Calculated properties

With r2SCAN, we obtain for AcBO3 (P63mc, no. 186) a bulk elastic modulus of 87 GPa. Calculations on LuSF (P4/nmm, no. 129) with r2SCAN yield a bulk elastic modulus of 122 GPa. Calculations on YTlNa2O4 (P2/m, no. 10) with r2SCAN yield a bulk elastic modulus of 88 GPa. Calculations on β-Li3PO4 with r2SCAN yield a bulk elastic modulus of 77 GPa.